1. orthorhombic Hf<sub>2</sub>Fe<sub>2</sub>Al (Cmmm): r2SCAN absorption of a small sphere in water (400 to 700 nm) 13 μm²/μm³, absorption of a small sphere in water (700 to 1350 nm) 4.5 μm²/μm³
2. monoclinic (H<sub>3</sub>O)<sub>2</sub>ZrF<sub>6</sub> (C2/c): r²SCAN+rVV10 field gradient Vzz (Zr) -6.43 ×10²¹ V/m², field gradient's asymmetry (Zr) 0.06, quadrupole coupling size (Zr) 27.4 MHz, highest NQR line (Zr) 8.21 MHz, field gradient Vzz (O) -13.7 ×10²¹ V/m², field gradient's asymmetry (O) 0.06
3. CaMnCoC2 (I-4m2): r2SCAN plasma frequency 2.56 eV, rms Fermi velocity 2.48 ×10⁵ m/s, resistivity times mean free path 21.2 ×10⁻¹⁶ Ω m², lowest plasma frequency 1.93 eV, highest plasma frequency 2.82 eV, resistivity times mean free path along best axis 19.3 ×10⁻¹⁶ Ω m²
4. monoclinic NiPt<sub>6</sub>Si<sub>2</sub> (C2/m): r2SCAN reflectance (450 nm) 54 %, reflectance (550 nm) 60 %, reflectance (633 nm) 65 %, reflectance (650 nm) 65 %
5. monoclinic TlCe(CO<sub>3</sub>)<sub>2</sub> (C2/c): r²SCAN+U net magnetic moment 0.10 μB/atom
6. hexagonal Sc<sub>4</sub>GaAlN<sub>2</sub> (P-6m2): r2SCAN mean Bader charge (Sc) 1.61 e, mean Bader charge (Ga) -1.27 e, mean Bader charge (Al) -1.20 e, mean Bader charge (N) -1.98 e
7. tetragonal Rb<sub>2</sub>PdH<sub>4</sub> (P4<sub>2</sub>/mnm): r2SCAN formation energy -0.34 eV/atom
8. HfTi2Si2 (P4/mbm): r2SCAN states at the Fermi level 0.73 per eV per atom
9. monoclinic La<sub>8</sub>AuSn<sub>2</sub> (C2/m): r2SCAN field gradient Vzz (Sn) 5.96 ×10²¹ V/m², field gradient's asymmetry (Sn) 0.48
10. rhombohedral K<sub>2</sub>LiSbBr<sub>6</sub> (R-3): r²SCAN+rVV10 volume 31.0 Å³/atom
11. rhombohedral UO<sub>2</sub>F<sub>2</sub> (R-3m): r²SCAN+rVV10 electrons per atom (filled shells, U 6d) 1.5, band centre from the valence band top (filled shells, U 6d) -3.26 eV, electrons per atom (filled shells, U 5f) 2.6, band centre from the valence band top (filled shells, U 5f) -1.45 eV, electrons per atom (filled shells, O 2p) 4.2, band centre from the valence band top (filled shells, O 2p) -1.93 eV
12. monoclinic C<sub>15</sub>H<sub>9</sub>ClO (P2<sub>1</sub>): r²SCAN + spin-orbit coupling valence spin splitting 0.00 meV, conduction spin splitting 0.00 meV
13. orthorhombic Sc<sub>2</sub>CrB<sub>6</sub> (Pbam): r2SCAN elastic constant (C11) 548 GPa, elastic constant (C12) 73.0 GPa, elastic constant (C13) 65.0 GPa, elastic constant (C22) 534 GPa, elastic constant (C23) 66.7 GPa, elastic constant (C33) 410 GPa
14. K4CeAc3O8 (R-3m): r²SCAN+U magnetisation 0.037 T
15. orthorhombic Y<sub>12</sub>Co<sub>5</sub>Bi (Immm): r2SCAN field gradient Vzz (Bi) 7.17 ×10²¹ V/m², field gradient's asymmetry (Bi) 0.34, quadrupole coupling size (Bi) 73.2 MHz, highest NQR line (Bi) 12.1 MHz
16. monoclinic Zn<sub>2</sub>HfO<sub>4</sub> (C2/m): r2SCAN electrons per atom (filled shells, Zn 3d) 9.9, band centre from the valence band top (filled shells, Zn 3d) -4.39 eV, electrons per atom (filled shells, Hf 5d) 1.7, band centre from the valence band top (filled shells, Hf 5d) -3.39 eV, electrons per atom (filled shells, O 2p) 5.2, band centre from the valence band top (filled shells, O 2p) -2.54 eV